{"formula": "intermetallic TiAuAl", "sg": "P-6m2, No. 187", "xc": "DFT (PBEsol)", "Debye characteristic temperature from elastic data [K]": 352.2}
{"formula": "Sc2BaSe4O12", "sg": "P-1, No. 2", "xc": "B3PW91", "calculated largest Eg near the Fermi energy [eV]": 5.946, "calculated gap between the highest occupied and lowest unoccupied levels [eV]": 5.946}
{"formula": "rubidium sodium magnesium oxide RbNaMgO2", "sg": "C2/c, No. 15", "case": "(001) face, 6.9 Å film", "xc": "DFT (r2SCAN)", "surface energy γ [J m-2]": 0.83}
{"formula": "ordered SnS0.2Te0.8", "sg": "R-3m, No. 166", "xc": "DFT (PBEsol)", "Voigt–Reuss–Hill shear modulus [GPa]": 29.37, "E_Hill [GPa]": 73.50, "elastic stiffness coefficient c11 [GPa]": 87.03, "elastic stiffness coefficient c12 [GPa]": 24.50, "elastic stiffness coefficient c13 [GPa]": 37.81, "elastic stiffness coefficient c33 [GPa]": 68.98}
{"formula": "intermetallic Ta4W3Ir", "sg": "Pmmm, No. 47", "xc": "hybrid DFT (HSE06)", "DOS near EF (about ±0.4 eV) [states/eV per atom]": 0.406, "Voigt–Reuss–Hill shear modulus [GPa]": 112.2, "E_Hill [GPa]": 296.1, "Poisson's ratio νH in the Hill approximation": 0.320}
{"formula": "silver titanium telluride Ag4TiTe4", "sg": "I-42m, No. 121", "xc": "hybrid DFT (HSE06)", "mean atomic volume [Å3/atom]": 29.8}
{"formula": "cesium silver rhodium fluoride Cs2AgRhF6", "sg": "Fm-3m, No. 225", "xc": "MS1", "remark": "doubtful: it includes the strain energy of another functional's geometry", "enthalpy of formation [eV atom⁻¹]": -2.07}
{"formula": "mercury zinc sulfide HgZn2S3", "sg": "P3m1, No. 156", "case": "(11-20) face, 5.8 Å film", "xc": "DFT (PBEsol)", "EA [eV]": 4.12}
{"formula": "pyrite-type GeN2", "case": "substitutional Mg impurity at the Ge site, 12.5% Mg", "xc": "hybrid DFT (HSE06)", "calculated largest Eg near the Fermi energy [eV]": 3.147, "calculated gap between the highest occupied and lowest unoccupied levels [eV]": 0.000}
{"formula": "gadolinium sesquitelluride", "sg": "Pnma, No. 62", "case": "(100) face, 11.9 Å film", "xc": "LDA+U", "magnetization M [μB per atom]": 2.80}
{"formula": "intermetallic LaSc2Al2", "sg": "P4/mbm, No. 127", "case": "(100) face, 17.0 Å film", "xc": "GAM", "DOS near EF (about ±0.2 eV) [states/eV per atom]": 1.103}
{"formula": "yttrium hafnium nitride Y2HfN3", "sg": "I4/mmm, No. 139", "xc": "MS-PBEl", "DOS near EF (about ±0.4 eV) [states/eV per atom]": 0.175}
{"formula": "ordered Hf0.8Zr0.2Se1.2Te0.8", "sg": "P3m1, No. 156", "xc": "r2SCAN+D3(BJ)", "lattice parameter a [angstrom]": 3.841, "cell parameter along the c axis [angstrom]": 32.28}
{"formula": "intermetallic SrMg2Rh2", "sg": "P4/mbm, No. 127", "xc": "optB88-vdW", "DOS near EF (about ±0.2 eV) [states/eV per atom]": 0.329}
{"formula": "intermetallic Au2Ag3Zn6", "sg": "C2/m, No. 12", "case": "(001) face, 10.0 Å film", "xc": "hybrid DFT (HSE06)", "vacuum work function [eV]": 4.45}
{"formula": "stannite ZnCu2SiTe4", "sg": "I-42m, No. 121", "case": "substitutional Sc impurity at the Zn site, 1 in 5", "xc": "r2SCAN+D3(BJ)", "remark": "doubtful", "energy of substitution [eV]": -0.73}
{"formula": "lanthanum cobalt copper carbide La2CoCuC", "sg": "P4/mmm, No. 123", "case": "substitutional Ag impurity at the Cu site, 1 in 6", "xc": "MS0", "remark": "doubtful: it includes the strain energy of another functional's geometry", "energy of substitution [eV]": -0.42}
{"formula": "intermetallic AgCu2", "sg": "I4/mmm, No. 139", "xc": "hybrid DFT (HSE06)", "calculated energy gap [eV]": 0.00}
{"formula": "Hf2ZnN", "case": "(11-20) film, about 10 Å thick (on the ordered crystal's own axes)", "xc": "DFT (r2SCAN)", "DOS near EF (about ±0.2 eV) [states/eV per atom]": 0.446}
{"formula": "AgPbSeF", "sg": "P4/nmm", "case": "(101) surface, 11.2 Å film", "xc": "HISS", "ionization potential [eV]": 5.81}
{"formula": "Ag2ZnCl4", "sg": "I-4", "case": "Se substituting for Cl, 3.12% Se", "xc": "DFT (r2SCAN)", "total spin moment per cell [Bohr magnetons]": 1, "largest atomic spin magnetic moment [Bohr magnetons]": 0.361}
{"formula": "MgLa2TiO6", "sg": "P21/c", "case": "Br substituting for O (site 3 of 3), 1 in 24", "xc": "SCAN+rVV10", "remark": "doubtful", "total spin moment per cell [Bohr magnetons]": 0.241, "largest atomic spin magnetic moment [Bohr magnetons]": 0.292}
{"formula": "MnSrTeO6", "sg": "P312, No. 149", "xc": "PET-OMat-S (machine-learned potential)", "Voigt–Reuss–Hill shear modulus [GPa]": 44.43, "E_Hill [GPa]": 115.3, "elastic stiffness coefficient c11 [GPa]": 208.5, "elastic stiffness coefficient c12 [GPa]": 87.99, "elastic stiffness coefficient c13 [GPa]": 49.63, "elastic stiffness coefficient c33 [GPa]": 115.2}
{"formula": "copper chromium selenide Cu2CrSe4", "sg": "I-42m, No. 121", "case": "atomically thin sheet, 3 layers", "xc": "rVV10", "EA [eV]": 4.94}
{"formula": "Pt2TaSSe5", "sg": "Cm, No. 8", "case": "atomically thin sheet, 2 layers", "xc": "SG4", "DOS near EF (about ±0.2 eV) [states/eV per atom]": 0.460}
{"formula": "Fe4Y3B4C3", "sg": "I4/mmm, No. 139", "case": "substitutional F impurity at the B site (site 1 of 2), 12.5% F", "xc": "HISS", "total spin moment per cell [Bohr magnetons]": 17.27, "largest atomic spin magnetic moment [Bohr magnetons]": 2.740}
{"formula": "ZrRb2Cl4Br2", "sg": "C2/m, No. 12", "case": "(010) face, 14.5 Å film", "xc": "rev-vdW-DF2", "EA [eV]": 3.84}
{"formula": "ordered GeSe0.5Te0.5", "sg": "R3m, No. 160", "case": "atomically thin sheet, 1 layer", "xc": "vdW-DF-cx", "remark": "doubtful", "EA [eV]": 3.32}
{"formula": "CaRh2Si2", "sg": "I4/mmm", "case": "(100) surface, 4.0 Å film", "xc": "DFT (r2SCAN)", "vacuum work function [eV]": 4.09}
{"formula": "BaSe2O5", "sg": "C2/c", "case": "neutral O vacancy (site 1 of 3), 32-atom cell", "xc": "rVV10", "calculated largest Eg near the Fermi energy [eV]": 1.398, "calculated gap between the highest occupied and lowest unoccupied levels [eV]": 1.398}
{"formula": "ZrGeSSe3", "sg": "Cmc21", "case": "sheet, 2 layers", "xc": "DFT (r2SCAN)", "EA [eV]": 4.08}
{"formula": "lithium technetium fluoride LiTcF6", "sg": "Fm-3m, No. 225", "case": "neutral Tc vacancy, 32-atom cell, from the pure elements", "xc": "DFT (r2SCAN)", "defect formation enthalpy ΔHf [eV]": 17.76}